Computed values

Compound & Space group & System & Method & Remark & Result \\
\hline
InAl8 & I4/mmm & - & MS1 & - & density of states within about 0.2 eV of the Fermi level 0.422 states/eV per atom \\
(11-20)-oriented TaWCN surface & P-6m2, no. 187 & 5.8 Å thick layer & r²SCAN & - & mean distance to the nearest neighbour 2.085 Å; distance between the film's outermost nuclei 4.288 Å; shortest distance between two atoms 2.006 Å \\
SnGeTe3 & P-31m, no. 162 & - & BEEF-vdW & - & density of states within about 0.2 eV of the Fermi level 0.455 states/eV per atom; shear modulus (Hill average) 8.00 GPa; Young's modulus (Hill average) 20.95 GPa; elastic constant C11 45.70 GPa; elastic constant C12 18.47 GPa; elastic constant C13 10.30 GPa \\
(10-10)-oriented LaIr surface & P63/mmc, no. 194 & 11.5 Å thick layer & r²SCAN+SOC & - & work function 2.08 eV \\
ordered CdIn1.5Al0.5O4 & R-3m, no. 166 & Pb_In center, substituted fraction x = 1/6 & vdW-DF2 & doubtful: it includes the strain energy of another functional's geometry & substitution energy 2.10 eV \\
RbLiBr2 & P4/nmm & - & r²SCAN & - & lattice constant a 5.064 Å; lattice constant c 9.653 Å \\
CuMoO4-III & - & Al_Cu center, substituted fraction x = 1/4 & HSE & not the ground state; doubtful: the run may have ended in a false, metastable or unconverged electronic or spin state & calculated widest gap near the Fermi level 1.921 eV; calculated gap between filled and empty levels 0.000 eV; largest spin moment on one atom 0.649 μB \\
Zr3CN & R3m, no. 160 & Hf_Zr center (next to 3 N), substituted fraction x = 1/21 & r²SCAN & - & substitution energy -0.01 eV \\
CaMg4NbO6 & C2/m & - & OFR2 & - & calculated band gap 0.00 eV \\
AgCuIn2Sn2S8 & Imm2, no. 44 & neutral Sn_S center (next to 1 Cu, 1 In and 2 Sn), relative to the pure elements, supercell of 28 atoms & HSE & doubtful: it includes the strain energy of another functional's geometry & formation energy 3.05 eV \\
(010)-oriented Au4Al surface & Cmmm, no. 65 & 19.5 Å thick layer & MS-B86bl & doubtful: it includes the strain energy of another functional's geometry & surface energy 0.97 J/m2 \\
ordered Rb0.5K0.5Cl2 & P-1, no. 2 & - & GGA-PBEsol & doubtful & hole mass (harmonic mean over directions) 1.033 m_e \\
Zr3S5Te & P31m, no. 157 & 2D sheet, 1 ML & HSE06+BSE & - & binding energy of the lowest direct exciton 0.597 eV; energy of the lowest bright exciton 1.366 eV \\
ordered InSbSe1.5Te1.5 & P1, no. 1 & 2D sheet, 2 layers thick & HSE06+D3(BJ) & - & calculated band gap 0.00 eV \\
Cu3Au-type VPt3 & - & Al_Pt center, substituted fraction x = 1/24 & GGA-PBEsol & - & density of states within about 0.4 eV of the Fermi level 0.966 states/eV per atom; spin polarisation near the Fermi level 71.40 %; net spin moment of the cell 11.99 μB; largest spin moment on one atom 1.577 μB \\
Cr2TiHf2N5 & Imm2 & - & GGA-PBEsol & - & density of states within about 0.4 eV of the Fermi level 0.366 states/eV per atom; spin polarisation near the Fermi level -21.28 %; largest spin moment on one atom 2.065 μB \\